DFT results

formula & symmetry & method & sizes of spin moments (with spin-orbit coupling, Hf) [μB] & net spin moment (with spin-orbit coupling) [μB per formula unit] \\
\hline
Sc2HfIn & P21/m & DFT-r2SCAN & 0.35 & 1.07 \\